First-principles data

DD-PBE0 on HSE06 geometries gives Be on B's site next to a vacancy of N in BN (F-43m) (charge -1, spin 1/2, about Cs symmetry, nucleus: B with 4 N at 1.56 to 1.57 Å, 2.5 Å from the atom with the most spin) an a_iso(¹¹B) of 12.4 MHz, a ¹¹B anisotropic hyperfine constant b (A∥ = a + 2b) of 1.18 MHz, a ¹¹B nuclear quadrupole coupling eQV_zz/h of -0.12 MHz and a spin density integrated over the atom's Voronoi cell of 0.012 electrons.
HSE06 gives a B atom occupying a Si lattice site adjacent to a Ga atom occupying a Si lattice site in 4H-SiC (P6_3mc, hexagonal) (4H polytype, charge -1, spin 1/2, on the hexagonal site of Si and the hexagonal site of Si, about C1 symmetry, nucleus: B with 4 C at 1.67 to 1.82 Å, part of the defect, 1.67 Å from the atom with the most spin) (remark: in a test radical the isotropic part was over 25% off the all-electron value) an a_iso(¹¹B) of -19.3 MHz and a ¹¹B anisotropic hyperfine constant b (A∥ = a + 2b) of 1.57 MHz.